First-principles data

| formula | system | method | remark | Bader charge of O (ground state) [e] | Bader charge of O (with the core hole, counting its charge) [e] | adsorbate's gain of Bader electrons with the core hole (which overstates the charge transfer) |
|---|---|---|---|---|---|---|
| α-cristobalite SiO2(101) with 4.9 single silanols per nm² | O atom (in Cl3H2HfO3Zr; bonded to H, Hf and Zr) of the adsorbed product of the step Hf-O-H* + ZrCl4 → Hf-O-ZrCl3* + HCl (earlier: HfCl4 binds at O-H and loses Cl as HCl, then H2O replaces the grafted group's Cl with OH, releasing HCl (three times)), coverage 0.61 per nm² | r2SCAN on r2SCAN+rVV10 geometries | the product may have lower forms | -1.32 | -0.82 | 0.13 |